First-principles data

additional B atom in a-Ti35Si22N43, in one cell, at the most stable site, with nearby atoms N 1.46, Ti 2.08, Ti 2.37, Ti 2.47 Å away, without zero-point energy by RPBE on rescaled r2SCAN geometries (remark: not checked against measurements; a most stable site has a host atom moved to another place, and a lower one may have been missed; a learned potential made the glass) → solution energy at the most stable site per atom, relative to α-rhombohedral B -0.09 eV
the reaction SiI2CH3* → SiICH3* + I* on Si-terminated HfSi(210) (axes b < c < a) by harmonic transition-state theory on rev-vdW-DF2 (remark: this method missed its lab check on barriers) → log10 k_f(200 °C) in s⁻¹ 12.2, log10 k_f(300 °C) in s⁻¹ 12.3, log10 k_f(400 °C) in s⁻¹ 12.4, log10 k_b (s⁻¹ per site, unit coverages) at 300 °C 11.3
iridium oxide [P42/mnm], Ga(O) defect by RPBE on r2SCAN geometries (remark: not checked against measurements) → solution energy of Ga relative to bulk Ga and O2 3.77 eV
amorphous InGaO_x (In/Ga = 2/1), In atom (with a share of the trapped electrons; neighbours O at 2.14, 2.15, 2.24, 2.37 and 2.50 Å; nearest metal In at 2.77 Å; 2.98 Å from the defect) at interstitial H (charge -1; as a hydroxyl; nearest metals Ga at 2.4 Å, In at 2.7 Å, In at 2.8 Å, Ga at 2.8 Å and In at 3.0 Å) by r2SCAN (remark: a learned potential made the glass; it may ionize in a larger cell; metals trap two of the electrons, and in HSE06 such forms are almost never as stable as charge +1) → defect-induced increase in the s-electron population of the atom's sphere 0.09
interstitial La in amorphous Si4O5N2, charge +1 e, most stable site in each amorphous cell, cell-averaged by r2SCAN (remark: a learned potential made the glass) → total spin moment of the cell 0.0 μB
dissociation step [Pd(C2H4NO2)(H2O)2]⁺ = [Pd(C2H4NO2)(OH)(H2O)] + H⁺ (aqueous), ligand, in any protonation state: glycinate by ωB97M-V/SMD//B3LYP-D4 with 12 explicit outer waters plus a DLPNO-CCSD(T) correction found without them (remark: the same calculation in ωB97M-V/SMD missed its lab check; the method's mean absolute error on like measurements is 1.9 log units) → −log₁₀ K_a (T = 25 °C) 6.6
amorphous oxide with a metal composition of In:Ga:Zn = 1:1:2, Zn atom (neighbours O at 1.92, 1.96, 2.06 and 2.09 Å; nearest metal Zn at 2.95 Å; 2.49 Å from the defect) at interstitial H (charge +1; as a hydroxyl; nearest metals Zn at 2.4 Å, Zn at 2.4 Å, Zn at 2.5 Å, In at 2.7 Å and Zn at 2.8 Å) by r2SCAN (remark: not checked against measurements; a learned potential made the glass; includes a lasting rearrangement of the glass; without the cell's charged background, about 0.2 eV higher per unit of positive charge; with the core hole its sign may differ) → initial-state ΔBE(Zn 1s) vs. the Zn mean in the defect-free film 0.12 eV, initial-state chemical shift of the Zn 1s XPS binding energy from the same atom's defect-free value -0.69 eV
the aqueous cleavage of the Si-C bond of Si(OSiH3)(OH)2-CH3 (a cluster model of a low-k organosilicate) by water (helped by ethylenediamine), 3 further explicit waters, etchant at 1 mol/L, associative path by r2SCAN-D4/SMD//B3LYP-D4 (remark: this method missed its lab check) → G_rel of the reactant complex (RC) at 25 °C, with the infinitely separated reactants set to zero -3.3 kJ mol⁻¹, ΔG‡(TS1) vs. separated reactants (Si–O formation + H transfer, 25 °C) 54.0 kJ mol⁻¹, G_rel of the intermediate (adduct, 25 °C, separated reactants as reference) 44.1 kJ mol⁻¹, ΔG‡(TS2) with respect to the separated reactants for Si–C scission with H transfer at 25 °C 137.1 kJ mol⁻¹, Gibbs free energy change from the separated reactants to the product complex at 25 °C -94.9 kJ mol⁻¹
amorphous InGaO_x (In/Ga = 1/1), O atom (bonded to 3 Ga at 1.85 to 1.95 Å), melt-quench model no. 7, without defects by r2SCAN with semicore states (remark: such values missed their lab check; a learned potential made the glass) → C_Q(¹⁷O) 7.19 MHz
(010) β-Ga2O3 hydroxylated to 5.8 bridging and 5.8 terminal OH/nm², Mg atom (in C5H5Mg; bonded to 5 C, and to 3 O of the surface) of the adsorbed product of the step O-H* + MgCp2 → O-Mg(C5H5)* + CpH, at a coverage of 0.73/nm² by HSE06 ΔSCF on r2SCAN+rVV10 geometries (remark: its lab check passed, but had no case like this; its calibration, in a metal, may not carry over; the product may have lower forms) → BE(Mg 2p3/2) relative to E_vac of the surface prior to adsorption (single-line experimental calibration) 55.38 eV
cubic boron arsenide [F-43m], H(i) defect, defect charge -1, point group C3v by PBEsol at r2SCAN's lattice → bond length r(H–B) at the defect centre (64-site cell, one-point Brillouin-zone sampling) 1.238 Å
orthorhombic Hf0.5Zr0.5O2 (space group Pbca, antipolar), epitaxially strained to the (011) plane of the polar phase at -1% biaxial strain, in its own lowest-energy orientation, single Hf16Zr16O64 SQS by r2SCAN+rVV10 (remark: not checked against measurements) → calculated band gap 4.5 eV
the reaction chd* → cyclo[CH2CHCHCHCHCH]* + H* on Ir(111) precovered with 2.9 PF3 per nm², 1.03 nm² cell, chd: 1,3-cyclohexadiene by rev-vdW-DF2 → TS C···H distance (bond cleavage) 1.52 Å, TS imaginary mode frequency with a frozen slab (absolute value) 782 cm^-1, net Bader charge of the adsorbate at the transition state 0.00 e, zero-point vibrational energy correction to the forward reaction barrier -0.11 eV
Cu(111) (clean surface), C atom (in a molecule with no bond to the surface; bonded to 3 H and C) of intact adsorbed Si(nPr)Cl3, at a coverage of 1.14/nm² by RPBE ΔSCF on r2SCAN+rVV10 geometries (remark: not checked against measurements; at best metastable, as a reacted form is lower) → core-level C 1s binding-energy shift (relative to C bonded to 3 H and C in gaseous Si(nPr)Cl3, after adding the adsorbate-free surface's work function) -1.56 eV
fluorinated monoclinic HfO2(001), with 7.6 bridging F per nm², C atom (bonded to H and 2 O) of intact adsorbed HCOOH, coverage 0.95 per nm² by r2SCAN on r2SCAN+rVV10 geometries (remark: one of several forms of this termination; the surface is metastable, as it has a lower form) → ground-state Bader charge of C 1.68 e
tungsten disulfide, W knock-on, 2H polytype, 6-fold S-coordinated, 150-atom supercell at 0 K, r2SCAN+rVV10 lattice constants, recoil along [0.69 0.31 -1 -0.51], 31° from the nearest bond direction, impact parameter 1.2 Å to the S atom 2.1 Å ahead, single trajectory at a 17.2 eV recoil by r2SCAN (remark: not checked against measurements) → highest potential energy of any trajectory frame, referenced to the ideal crystal 14.42 eV